Computed values

With DD-r2SCAN, we obtain for the oxygen vacancy in corundum (Al2O3) (in its lowest form at each charge) (remark: not checked against measurements) a relaxation volume in charge state +2 with the Fermi level at the valence band maximum of 3.7 Å³, a relaxation volume ΔV_rel of the +2 charge state, Fermi energy at the conduction band edge of 19.8 Å³, a gradient of formation energy against tensile biaxial strain, (001) plane, charge +2, p-type limit (EF at VBM) of 61 meV/%, a minimum ∂E_form/∂ε over orientations, uniaxial tension along [100] with lateral relaxation, charge state +2, Fermi level at Ev of 10 meV/% and a formation energy change per unit tensile strain under [100] uniaxial stress, highest value over orientations, q = +2, EF at the valence band maximum of 28 meV/%.

With DD-r2SCAN, we obtain for a pair made of fluorine at the oxygen position and carbon at the oxygen position in HfO2 (Pca2_1) (in its lowest form at each charge) (remark: not checked against measurements) a relaxation volume in charge state -3 with the Fermi level at the valence band maximum of 12.8 Å³ and a relaxation volume ΔV_rel of the -3 charge state, Fermi energy at the conduction band edge of 7.4 Å³.

Calculations on lead at the zirconium position in monoclinic ZrO2 (in its lowest form at each charge) with HSE06 (remark: not checked against measurements) yield a relaxation volume in charge state +1 with the Fermi level at the valence band maximum of 5.0 Å³ and a relaxation volume ΔV_rel of the +1 charge state, Fermi energy at the conduction band edge of 4.4 Å³.

Calculations on a pair made of an interstitial hydrogen atom and germanium at the aluminum position in AlN (in its lowest form at each charge) with r2SCAN (remark: not checked against measurements) yield an Ω_rel at q = 0 of 4.0 Å³, a formation energy sensitivity to equibiaxial tensile strain in the (001) plane for the defect with charge 0, ∂E_form/∂ε of -10 meV/%, a rate of change of the formation energy with uniaxial-stress tensile strain along [100], q = 0, lowest value over orientations of -7 meV/% and a maximum ∂E_form/∂ε over orientations, uniaxial tension along [100] with lateral relaxation, charge state 0 of -2 meV/%.

Calculations on a pair made of an interstitial hydrogen atom and boron at the carbon position in β-SiC (in its lowest form at each charge) with HSE06 (remark: not checked against measurements) yield an Ω_rel at q = 0 of 6.3 Å³, a lower bound over defect orientations of the formation energy change per unit tensile biaxial strain in the (001) plane, defect charge 0 of -169 meV/%, a maximum dE_f/dε over defect orientations for biaxial tensile strain in the (001) plane, charge state 0 of -96 meV/%, a rate of change of the formation energy with uniaxial-stress tensile strain along [110], q = 0, lowest value over orientations of -100 meV/% and a maximum ∂E_form/∂ε over orientations, uniaxial tension along [110] with lateral relaxation, charge state 0 of -51 meV/%.

With r2SCAN, we obtain for rhenium at the silicon position in β-Si3N4 (in its lowest form at each charge) (remark: not checked against measurements) a relaxation volume in charge state +1 with the Fermi level at the valence band maximum of 7.4 Å³ and a relaxation volume ΔV_rel of the +1 charge state, Fermi energy at the conduction band edge of 9.7 Å³.

With HSE06, we obtain for a pair made of an interstitial fluorine atom and a substitutional tellurium atom in Si (in its lowest form at each charge) a relaxation volume in charge state +1 with the Fermi level at the valence band maximum of 21.5 Å³, a relaxation volume ΔV_rel of the +1 charge state, Fermi energy at the conduction band edge of 18.7 Å³, a gradient of formation energy against tensile biaxial strain, (001) plane, charge +1, p-type limit (EF at VBM) of -166 meV/%, a minimum ∂E_form/∂ε over orientations, uniaxial tension along [110] with lateral relaxation, charge state +1, Fermi level at Ev of -81 meV/% and a formation energy change per unit tensile strain under [110] uniaxial stress, highest value over orientations, q = +1, EF at the valence band maximum of -74 meV/%.

Calculations on zinc at the silicon position in zinc-blende SiGe (an ordered alloy, in its lowest form at each charge) with DD-r2SCAN (remark: not checked against measurements) yield an Ω_rel at q = 0 of 3.1 Å³, a formation energy sensitivity to equibiaxial tensile strain in the (001) plane for the defect with charge 0, ∂E_form/∂ε of -22 meV/%, a rate of change of the formation energy with uniaxial-stress tensile strain along [110], q = 0, lowest value over orientations of -37 meV/% and a maximum ∂E_form/∂ε over orientations, uniaxial tension along [110] with lateral relaxation, charge state 0 of 16 meV/%.